With a mean-field microkinetic model on rev-vdW-DF2 (worse than guessing on published processes), we obtain for thermal ALD of RuSi on Ru/Si-terminated CsCl-type RuSi(110) from Ru(chd)(CO)3, then SiHCl3, then H2 (doses: 10 Pa for 2 s then 100 Pa for 10 s then 100 Pa for 10 s, with 5 s purges, chd: 1,3-cyclohexadiene) (remark: this model missed its lab check; growth from the precursor alone may be false; the model has no sink for the precursor's carbon, so any that stays limits growth; some by-products' volatility is assumed; the precursor may go on decomposing, so the real window may end far lower; the film may be impure; a dose's limit may be the assumed depth at some temperatures) a low-temperature edge of the ALD window for temperatures scanned from 50 to 400 °C of 375 °C.

With r²SCAN+rVV10 on rev-vdW-DF2 geometries, we obtain for an ordered monolayer of the amine C4H11N (R-NH2 → RNH2*, R = butyl) on bare (001) surface of the monoclinic polymorph of WO3 (remark: this kind of calculation missed its lab check) a coverage Γ with the lowest energy per adsorbed molecule (1.84 or 3.69) of 1.84 molecules/nm².